Within r2SCAN+SOC, Ga substituting for B in YB6 (Pm-3m) (1 in 24) (remark: doubtful: it includes the strain energy of another functional's geometry) is found to have a ΔE_sub of 3.44 eV.

Substitutional Bi on the Sb site (Bi_Sb) (6-fold site) in LaSb5O12 (R-3m) (1 out of 10) was studied in AM05 (remark: doubtful: it includes the strain energy of another functional's geometry), where its ΔE_sub equals 2.60 eV.